First-principles data

InMe3 adsorbed on GaN(0001), with three Cl for every four top Ga atoms, undissociated, 0.95 molecules/nm² / HSE06-D3//r²SCAN+rVV10 (remark: not checked against measurements; partly dissociated, with a bond stretched by over 18%; the slab has an unscreened polarization field; a bond of the surface opens) / adsorption energy E_ads (negative = exothermic): -1.32 eV
boron in-diffusion at Rh(110), B at 1.6 at./nm², from its strongest binding site on the surface to its strongest within 2.15 Å below it / RPBE + harmonic transition-state theory on rescaled rev-vdW-DF2 geometries and vibrations (remark: not checked against measurements) / log₁₀[k(200 °C)/s⁻¹]: 6.6 / log₁₀[k(300 °C)/s⁻¹]: 7.7 / log₁₀[k(400 °C)/s⁻¹]: 8.5